DFT results

Crystal  Symmetry  Method  Mean density of states in a window of roughly ±0.2 eV centred on E<sub>F</sub> [states/eV per atom]
Ta<sub>2</sub>W<sub>2</sub>Ir  I4/mmm, #139  optB88-vdW  0.733